Calculated properties

formula & space group & method & remark & mixing energy relative to LiScAgAl and LiScAgGa in the F-43m structure [meV/atom] \\
\hline
Li3Sc3Ag3AlGa2 & Imm2, No. 44 & WC & doubtful: it includes the strain energy of another functional's geometry & 0.171 \\